amorphous SiO2 of ordinary density, built by bond switching, one CO2 molecule; r2SCAN on r2SCAN+rVV10 geometries (remark: not checked against measurements; the glass is a bond-switching model); solution energy at the lowest site (from the free gas, negative if bound, median over 5 cells) -0.22 eV